{"formula": "tetragonal Au1 Br1 Cs1 I2", "sg": "I4/mmm, no. 139", "xc": "r2SCAN", "r2SCAN gap without the coupling [eV]": 0.52}